Simulation summary

| Compound | Symmetry | Case | Functional | Remark | Surface formation energy [J/m^2] | observed |
|---|---|---|---|---|---|---|
| ScTa3N4 | P-3m1 | (10-11) surface | DFT-r2SCAN | - | 2.2 | - |
| ScRhTe (scandium rhodium telluride) | P6_3mc, hexagonal | (11-22)-oriented surface | DFT-r2SCAN | - | 1.0 | - |
| Sc-Fe-Ru-Al compound Sc2Fe2RuAl | C2/m, monoclinic | (20-1)-oriented surface | DFT-r2SCAN | - | 1.9 | - |
| LiReN2 (lithium rhenium nitride) | P6_3/mmc, hexagonal | (0001)-oriented surface | DFT-r2SCAN | - | 1.2 | - |
| PbSm2ZrO7 | P4122 | (100) surface | DFT-r2SCAN | may be polar | 1.3 | - |
| cubic pyrochlore scandium digermanate | - | (110)-oriented surface | DFT-r2SCAN | may be polar | 1.7 | - |
| Mg9Sb2Te6 | P-42m | (001) surface | r²SCAN+rVV10 | may be polar | 1.1 | - |
| Li-Ru-Al compound LiRuAl2 | Fm-3m, cubic | (110)-oriented surface | DFT-r2SCAN | - | 1.5 | - |
| titanium(IV) oxide | Pbca, orthorhombic | (211)-oriented surface | DFT-r2SCAN | - | 1.1 | TiO2 (rutile, P42/mnm): mean surface energy = 2.2 J/m² (surface enthalpy) |
| MgTiV2O8 (magnesium titanium vanadium oxide) | C2/m, monoclinic | (112)-oriented surface | DFT-r2SCAN | - | 0.6 | - |
| Au-Zn compound Au5Zn | C2/m, monoclinic | (20-1)-oriented surface | DFT (LDA) | - | 1.1 | - |
| Mg4W3TeO16 | C2, monoclinic | (001)-oriented surface | DFT-r2SCAN | - | 0.8 | - |
| AcI3 | P21/m | (10-1) surface | r²SCAN+rVV10 | - | 0.2 | - |
| Ti14Nb5O4N17 | P3m1, trigonal | (0001)-oriented surface | DFT-r2SCAN | - | 0.0 | - |
| Ti7C6 | R-3 | (02-21) surface | DFT-r2SCAN | - | 2.5 | - |
| Ti3Ta4Ni19Te2 (titanium tantalum nickel telluride) | P-4m2, tetragonal | (001)-oriented surface, non-spin-polarized | DFT-r2SCAN | - | 0.1 | - |